Simulation summary

| Crystal | Symmetry | Case | Theory | Remark | CBM depth below vacuum [eV] |
|---|---|---|---|---|---|
| BiGaO3 | Pmc21 | (010) surface, 17.6 Å film | r²SCAN+rVV10 | - | 3.7 |
| NaSrBi | - | (10-10) film, about 7 Å thick (on the ordered crystal's own axes) | EV93 | - | 2.6 |
| SnGeSSe3 | Cm | sheet, 1 layer | rVV10 | doubtful | 5.8 |
| K₂BC₃N₃(010) surface | Fdd2 | film thickness 10.0 Å | r²SCAN+rVV10 | - | 1.3 |
| SrZn₂F₆(010) surface | C2/m | film thickness 4.0 Å | HISS | - | 2.3 |
| PtTeSe₄ | - | two-dimensional structure | vdW-DF3-opt2 | - | 4.7 |
| Pb2ZnO2Cl2 | C2/m | sheet, 2 layers | HSE06 | - | 2.5 |
| Cu₂ZnSiO₄(010) surface | C2/m | film thickness 4.2 Å | r²SCAN+rVV10 | - | 4.3 |
| ScTlGeCl₆ | - | thin (112̄0)-oriented layer, thickness: approx. 10 Å, indexing: ordered cell, substitution: F for outermost Cl | r2SCAN | - | 3.4 |
| KAuTe2 | P4/mbm | (100) surface, 12.1 Å film | SCAN+rVV10 | - | 4.3 |
| Zn₂ZrF₈(001) surface | C2/m | film thickness 8.5 Å | r2SCAN | - | 3.0 |
| GaTaO4 | Pnc2 | (110) surface, 8.5 Å film | HSE06 | - | 4.4 |
| SrGaAlSe₄(100) surface | P4/nbm | film thickness 7.7 Å | LDA | - | 4.0 |
| chalcopyrite CdSnSb₂(110) surface | - | film thickness 18.4 Å | r²SCAN+SOC | - | 4.4 |
| pyrite NaO₂(001) surface | - | film thickness 10.9 Å | PBEsol | - | 3.2 |
| CaPS₃ | - | carbon incorporated on the phosphorus sublattice (C_{P}) in a sheet, sublattice concentration 1/6 | PBEsol | doubtful: the cell's symmetry or starting geometry may have kept it from a lower structure | 6.5 |